First-principles data

When Sc4AuAsTe2 (No. 10) is calculated with r²SCAN, the unscreened plasma energy of free electrons is 2.65 eV, the least unscreened plasma energy over polarisations is 2.38 eV, the lowest plasmon is 15.60 eV, the sunlight absorbed by an opaque piece is 58 %, the daylight through a 10 nm film is 42 % and the width of hyperbolic range is 0.00 eV.
When Fe2Pd8Zn (C2/m) is calculated with r²SCAN, the mean Bader charge (Fe) is 0.81 e, the mean Bader charge (Pd) is -0.27 e and the mean Bader charge (Zn) is 0.54 e.
When Sc4Mo2In3C3 (No. 15) is calculated with r²SCAN, the electrons per atom (filled shells, Sc 3d) is 1.8, the band centre from the Fermi level (filled shells, Sc 3d) is -2.28 eV, the electrons per atom (filled shells, Mo 4d) is 5.1, the band centre from the Fermi level (filled shells, Mo 4d) is -2.86 eV, the electrons per atom (filled shells, In 5s) is 1.2 and the band centre from the Fermi level (filled shells, In 5s) is -5.40 eV.
When SrLaRh4 (No. 216) is calculated with r²SCAN, the reflectance (450 nm) is 48 %, the reflectance (550 nm) is 57 %, the reflectance (633 nm) is 69 % and the reflectance (650 nm) is 69 %.
When EuYCuSeS2 (No. 63) is calculated with r²SCAN shifted to the HSE06 gap, the refractive index at long wavelengths is 2.61, the electronic permittivity is 6.82, the refractive index at 589 nm is 2.46, the birefringence at long wavelengths is 0.151, the birefringence at 589 nm is 0.051 and the onset of direct absorption at 1 per μm is 1.51 eV.
When Tl3SmHo2S6 (No. 12) is calculated with HSE (remark: 4f levels left out), the calculated least direct gap is 2.54 eV, the calculated band gap with spin-orbit coupling is 1.98 eV and the calculated least direct gap with spin-orbit coupling is 2.35 eV.
When W4Rh5Zn (No. 123) is calculated with r²SCAN, the plasma frequency is 6.28 eV, the rms Fermi velocity is 6.89 ×10⁵ m/s, the resistivity times mean free path is 8.90 ×10⁻¹⁶ Ω m², the lowest plasma frequency is 4.93 eV, the highest plasma frequency is 6.85 eV and the resistivity times mean free path along best axis is 7.42 ×10⁻¹⁶ Ω m².
We ran r²SCAN on cubic BaTiO3 (Pm-3m) and found that its bulk modulus is 181 GPa. In experiments on it, the bulk modulus is 200 GPa (cubic perovskite).
We ran r²SCAN on Ba2Pt5Ga4 (Fmmm) and found that its plasma frequency is 3.01 eV, its rms Fermi velocity is 4.95 ×10⁵ m/s, its resistivity times mean free path is 29.5 ×10⁻¹⁶ Ω m², its lowest plasma frequency is 2.06 eV, its highest plasma frequency is 3.88 eV and its resistivity times mean free path along best axis is 19.0 ×10⁻¹⁶ Ω m².
We ran r²SCAN on Hf6PdTe2 (No. 189) and found that its unscreened plasma energy of free electrons is 3.05 eV, its least unscreened plasma energy over polarisations is 1.23 eV, its lowest plasmon is 18.08 eV, its plasmonic quality −ε1/ε2 at 633 nm is 0.08, its sunlight absorbed by an opaque piece is 43 % and its daylight through a 10 nm film is 24 %.
We ran r²SCAN+SOC on RbLiHgSe2 (No. 119) and found that its valence split off energy is 0.28 eV, its valence spin splitting is 0.00 meV and its conduction spin splitting is 0.00 meV.
When SrRhIrAs2 (No. 119) is calculated with r²SCAN, the states at the Fermi level per eV per atom of its element (Sr 4d) is 0.41, the states at the Fermi level per eV per atom of its element (Rh 4d) is 0.37, the states at the Fermi level per eV per atom of its element (Ir 5d) is 0.39, the states at the Fermi level per eV per atom of its element (As 4s) is 0.037 and the states at the Fermi level per eV per atom of its element (As 4p) is 0.29.